Calculated properties

## Co<sub>4</sub>Pt (1 2 1) (I4/m)
DFT (r2SCAN) results
WF: 5.01 eV

## Sc<sub>5</sub>Ge<sub>4</sub> (Pnma)
DFT-PBEsol results
magnetic moment per atom: 0.00 Bohr magnetons per atom

## Mg<sub>3</sub>WN<sub>4</sub> (Pmn2<sub>1</sub>), gap: HSE06
the Bethe-Salpeter equation (on r2SCAN's bands) results
lowest singlet exciton binding energy from the Bethe–Salpeter equation: 1.089 eV
E(first bright exciton) − E(S<sub>1</sub>): 26 meV
splitting between the lowest singlet and the first non-dark singlet: 26 meV
total oscillator strength f<sub>tot</sub> of the first bright exciton: 0.16 per nm³
oscillator strength of the first bright exciton along its strongest polarization direction: 0.5 per nm³
singlet–triplet energy gap ΔE<sub>ST</sub>: 305.8 meV

## Al<sub>2</sub>SbP (P-4m2)
hybrid DFT (HSE06) results
theoretical E<sub>g</sub>^dir: 1.23 eV
bandgap calculated with spin–orbit coupling (SOC): 1.05 eV

## Rb<sub>2</sub>Se<sub>3</sub> (Cmc2<sub>1</sub>)
r2SCAN+rVV10 results
formation energy per atom: -0.97 eV atom⁻¹

## SmPd2Ge2 (I4/mmm)
DFT (r2SCAN) results
formation energy per atom: -0.87 eV atom⁻¹

## La<sub>4</sub>B<sub>6</sub>O<sub>15</sub> (C2/c)
DFT (r2SCAN) results
density: 5.33 g/cm3
ΔE vs. competing phases: 23 meV per atom
E<sub>coh</sub> per atom: 7.00 eV atom⁻¹

## Sc3AlO6 (R-3)
DFT (r2SCAN) results
STH level depth: 1.48 eV
self-trapping energy for holes: 0.461 eV